Simulation summary

[RPBE//rev-vdW-DF2] Rh(CH2CHCH2)(CO)* fragmentation step giving Rh(CH2CHCH2)* + CO* on an Rh(100) slab: activation barrier from the adsorbed reactant = 0.26 eV
[optB88-vdW//rev-vdW-DF2] surface step Ir(acac)(CO)2* → Ir(acac)(CO)* + CO* on Al-precovered Ir(211) (4.4 Al/nm²), 1.82 nm² cell, acac: acetylacetonate (remark: the same calculation in rev-vdW-DF2 missed its lab check on clean surfaces' barriers; an adsorbed state may be short-lived; only an estimate, as no saddle converged): activation barrier from the adsorbed reactant = 1.05 eV
[optB88-vdW//rev-vdW-DF2] Si2H6* → SiH3SiH2* + H* on Ru/Si-terminated CsCl-type RuSi(110) with 13.4 O/nm² preadsorbed, surface cell area 0.97 nm² (remark: the same calculation in rev-vdW-DF2 missed its lab check on clean surfaces' barriers; the surface itself rearranges; it may split as it lands; the layer has a lower arrangement that the search missed; the saddle has no imaginary mode on a rigid slab; may include a further rebuilding of the surface; DFT didn't follow the whole path): activation barrier from the adsorbed reactant = 0.23 eV
[r2SCAN+rVV10//rev-vdW-DF2] dissociation of adsorbed MoCl4 into adsorbed MoCl3 and Cl on Cl-precovered Mo(321) (7.2 Cl atoms per nm²), surface cell area 1.11 nm² (remark: the same calculation in rev-vdW-DF2 missed its lab check on clean surfaces' barriers; the layer rearranges into a higher form than its reference, and a lower one may exist; an adsorbed state may be short-lived; it may split as it lands; the saddle has no imaginary mode on a rigid slab; the saddle is mainly another motion than the bond's breaking): activation barrier from the adsorbed reactant = 0.02 eV
[r2SCAN+rVV10//rev-vdW-DF2] reaction Al(N(CH3)2)* → Al* + N(CH3)2* on Al/Cu-terminated η2-CuAl(001) (axes b < c < a) (remark: the same calculation in rev-vdW-DF2 missed its lab check): activation barrier from the adsorbed reactant = 1.20 eV
[optB88-vdW//rev-vdW-DF2] the reaction CH3CH2I* → CH2CH2I* + H* on Ru(0001) precovered with 4.9 C2H5 per nm², 1.02 nm² cell (remark: the same calculation in rev-vdW-DF2 missed its lab check on clean surfaces' barriers; the layer has a lower arrangement that the search missed; the barrier may be too high, as the path starts above the reactants' lowest state; the search may have missed a lower arrangement of the layer): activation barrier from the adsorbed reactant = 1.13 eV
[r2SCAN+rVV10//rev-vdW-DF2] decomposition of surface-bound SiH2Cl2 to surface-bound SiHCl2 and H on Si-terminated IrSi(011) (b < a < c) bearing an Cl precoverage of 8.9 per nm², surface cell area 1.57 nm² (remark: the same calculation in rev-vdW-DF2 missed its lab check on clean surfaces' barriers): activation barrier from the adsorbed reactant = 0.78 eV, energy of the transition state relative to the gas-phase reactant = 0.40 eV, energy of the transition state less that on the clean surface, both relative to the gas = 0.91 eV
[rev-vdW-DF2] surface reaction SiHCH2CHCH2_ads → CH2CHCH2_ads + SiH_ads at the Co/Si-terminated (110) surface of CoSi2 (remark: this method missed its lab check; the surface itself rearranges): activation barrier from the adsorbed reactant = 1.14 eV
[r2SCAN+rVV10//rev-vdW-DF2] bond scission of adsorbed CH3CH(CH3)NCHCH that gives CH3CH(CH3)N* and C2H2* on the Al-terminated (10-11) surface of Ni2Al3 (remark: the same calculation in rev-vdW-DF2 missed its lab check): activation barrier from the adsorbed reactant = 1.26 eV
[r2SCAN+rVV10//rev-vdW-DF2] SiH2Cl2* scission to SiHCl2* + H* over Ni-terminated δ-phase Ni2Si (100) (lattice axes b < a < c) carrying 2.9 preadsorbed PF3 per nm², surface cell area 1.05 nm² (remark: the same calculation in rev-vdW-DF2 missed its lab check on clean surfaces' barriers; the layer rearranges into a higher form than its reference, and a lower one may exist; it may split as it lands): activation barrier from the adsorbed reactant = 0.06 eV
[RPBE//rev-vdW-DF2] the reaction CH2N* → HCN* + H* on Al-terminated θ-CuAl2(001) precovered with 8.2 N per nm², 1.46 nm² cell (remark: the surface itself rearranges; the layer rearranges into a higher form than its reference, and a lower one may exist; the layer has a lower arrangement that the search missed; the search may have missed a lower arrangement of the layer; may include a further rebuilding of the surface): activation barrier from the adsorbed reactant = 1.21 eV
[RPBE//rev-vdW-DF2] the reaction Al(acac)(CH3)2* → Al(acac)(CH3)* + CH3* on Ni(111), acac: acetylacetonate (remark: a pose with a barely broken bond is lower; DFT didn't follow the whole path; the reactant is unbound in this method, so this means little): activation barrier from the adsorbed reactant = 0.28 eV
[r2SCAN+rVV10//rev-vdW-DF2] Si(CH3)3(OC(CH3)(CHC(CH3)(O)))* → Si(CH3)2(OC(CH3)(CHC(CH3)(O)))* + CH3* on the Pt(111) surface (remark: the same calculation in rev-vdW-DF2 missed its lab check): activation barrier from the adsorbed reactant = 1.02 eV, energy of the transition state relative to the gas-phase reactant = -1.30 eV
[optB88-vdW//rev-vdW-DF2] the reaction AlH(hfac)* → Al(hfac)* + H* on Cu(111), hfac: hexafluoroacetylacetonate (remark: the same calculation in rev-vdW-DF2 missed its lab check): activation barrier from the adsorbed reactant = 0.25 eV
[optB88-vdW//rev-vdW-DF2] reaction ZrCp2Cl* → ZrCpCl* + (Cp)* on Si-terminated ZrSi2(021) (axes c < a < b) (remark: the same calculation in rev-vdW-DF2 missed its lab check; DFT didn't follow the whole path): activation barrier from the adsorbed reactant = 1.05 eV
[optB88-vdW//rev-vdW-DF2] reaction TiCpCl3* → TiCl3* + (Cp)* on Si/Ti-terminated Ti5Si3(0001) (remark: the same calculation in rev-vdW-DF2 missed its lab check; the program warned about an electronic state; it probably has a faster way to split; the saddle is mainly another motion than the bond's breaking): activation barrier from the adsorbed reactant = 1.30 eV, energy of the transition state relative to the gas-phase reactant = -1.29 eV
[optB88-vdW//rev-vdW-DF2] the reaction HCl* → Cl* + H* on Al-terminated Al3Ti(110) precovered with 11.4 Cl per nm², 1.4 nm² cell (remark: the same calculation in rev-vdW-DF2 missed its lab check on clean surfaces' barriers; the surface itself rearranges; the layer rearranges into a lower form than its reference; an adsorbed state may be short-lived; the layer has a lower arrangement that the search missed; counts from the reactant's rearranged layer; the top may be too high, as its layer is in a higher form than the reactant's; may include a further rebuilding of the surface): activation barrier from the adsorbed reactant = 0.57 eV, reverse activation barrier from the separately adsorbed products = 1.33 eV
[RPBE//rev-vdW-DF2] reaction TiCpCl3* → TiCpCl2* + Cl* on Si-terminated C54-TiSi2(111) precovered with 13.9 H per nm², surface cell area 1.36 nm² (remark: the surface itself rearranges; may include a further rebuilding of the surface; the reactant is unbound in this method, so this means little): activation barrier from the adsorbed reactant = 1.33 eV
[r2SCAN+rVV10//rev-vdW-DF2] the reaction Si2Cl6* → SiCl2SiCl3* + Cl* on Ni/Si-terminated NiSi(111) precovered with 0.6 iPr-dad per nm², 1.54 nm² cell, iPr-dad: 1,4-diisopropyl-1,4-diazabutadiene (remark: the same calculation in rev-vdW-DF2 missed its lab check on clean surfaces' barriers): activation barrier from the adsorbed reactant = 0.63 eV, energy of the transition state relative to the gas-phase reactant = -0.06 eV
[rev-vdW-DF2] the reaction CHCC* → CCC* + H* on Si-terminated Mo5Si3(110) (remark: this method missed its lab check): activation barrier from the adsorbed reactant = 1.06 eV
[rev-vdW-DF2] the reaction Hf(NH2)Cp2* → HfCp2(NH)* + H* on Hf/N-terminated HfN(100) (remark: this method missed its lab check): activation barrier from the adsorbed reactant = 1.07 eV
[r2SCAN+rVV10//rev-vdW-DF2] dissociation of adsorbed CF4 into adsorbed CF3 and F on Co(0001) (remark: the same calculation in rev-vdW-DF2 missed its lab check): activation barrier from the adsorbed reactant = 1.45 eV, energy of the transition state relative to the gas-phase reactant = 1.24 eV
[optB88-vdW//rev-vdW-DF2] the reaction CO* → C* + O* on Co/Si-terminated CoSi(100) precovered with 3.4 CO per nm², 1.17 nm² cell (remark: the same calculation in rev-vdW-DF2 missed its lab check on clean surfaces' barriers): activation barrier from the adsorbed reactant = 2.74 eV, energy of the transition state relative to the gas-phase reactant = 0.67 eV, energy of the transition state less that on the clean surface, both relative to the gas = -0.08 eV
[optB88-vdW//rev-vdW-DF2] surface dissociation step RuCl(CO)* + * → Ru(CO)* + Cl* on Al/Ru-terminated RuAl(110) (remark: the same calculation in rev-vdW-DF2 missed its lab check): activation barrier from the adsorbed reactant = 0.48 eV
[optB88-vdW//rev-vdW-DF2] bond cleavage in adsorbed AlH(N(CH3)3) yielding the adsorbates AlH and N(CH3)3 on aluminum-terminated NiAl(100) (remark: the same calculation in rev-vdW-DF2 missed its lab check; only an estimate, as no saddle converged): activation barrier from the adsorbed reactant = 0.85 eV
[rev-vdW-DF2] reaction Sc(MeCp)3* → Sc(cyclo[C(CH2)CHCHCHCH])(MeCp)2* + H* on Sc/Si-terminated ScSi(010) (axes c < a < b) (remark: this method missed its lab check; an adsorbed state has a lower form, perhaps behind a barrier): activation barrier from the adsorbed reactant = 0.87 eV
[optB88-vdW//rev-vdW-DF2] dissociation of adsorbed SiBr2 into adsorbed SiBr and Br on Mo/Si-terminated tetragonal MoSi2(110) (remark: the same calculation in rev-vdW-DF2 missed its lab check): activation barrier from the adsorbed reactant = 0.41 eV, energy of the transition state relative to the gas-phase reactant = -2.59 eV
[RPBE//rev-vdW-DF2] dissociation of adsorbed SiI3OCH3 into adsorbed SiI2OCH3 and I on the O-covered, Si-terminated NbSi2(10-12) surface (11.7 O nm⁻²), surface cell area 1.53 nm² (remark: the surface itself rearranges; the layer has a lower arrangement that the search missed; the layer rearranges into a higher form than its reference, and a lower one may exist; may include a further rebuilding of the surface; the reactant is unbound in this method, so this means little): activation barrier from the adsorbed reactant = 0.89 eV
[r2SCAN+rVV10//rev-vdW-DF2] reaction cyclo[C(CH2)CCHCHCH]* → cyclo[C(CH)CCHCHCH]* + H* on Si-terminated PtSi(011) (axes b < a < c) precovered with 15.8 Si per nm², surface cell area 1.58 nm² (remark: the same calculation in rev-vdW-DF2 missed its lab check on clean surfaces' barriers; the surface itself rearranges; the layer rearranges into a higher form than its reference, and a lower one may exist; the search may have missed a lower arrangement of the layer): activation barrier from the adsorbed reactant = 1.47 eV, energy of the transition state less that on the clean surface, both relative to the gas = -0.05 eV
[optB88-vdW//rev-vdW-DF2] splitting of adsorbed MoO2Br2 into adsorbed MoOBr2 and one oxygen adatom on Si-terminated Mo3Si(110) with silicon predeposited at an areal density of 8.9 atoms/nm², surface cell area 1.35 nm² (remark: the same calculation in rev-vdW-DF2 missed its lab check on clean surfaces' barriers): activation barrier from the adsorbed reactant = 0.28 eV, energy of the transition state relative to the gas-phase reactant = -2.45 eV, energy of the transition state less that on the clean surface, both relative to the gas = 0.14 eV
[optB88-vdW//rev-vdW-DF2] WO2Cl2* dissociation into WO2Cl* and Cl* on the Si-terminated (112) surface of tetragonal WSi2 with 12.1 preadsorbed O atoms per nm², surface cell area 1.24 nm² (remark: the same calculation in rev-vdW-DF2 missed its lab check on clean surfaces' barriers; the surface itself rearranges; the layer rearranges into a higher form than its reference, and a lower one may exist; an adsorbed state may be short-lived; it may split as it lands; the saddle has no imaginary mode on a rigid slab; may include a further rebuilding of the surface): activation barrier from the adsorbed reactant = 1.11 eV
[optB88-vdW//rev-vdW-DF2] reaction AlH3(N(CH3)3)* → AlH3* + N(CH3)3* on Al/Co-terminated CoAl(110) precovered with 14.3 Al per nm², surface cell area 0.91 nm² (remark: the same calculation in rev-vdW-DF2 missed its lab check on clean surfaces' barriers): activation barrier from the adsorbed reactant = 0.69 eV, energy of the transition state relative to the gas-phase reactant = -1.04 eV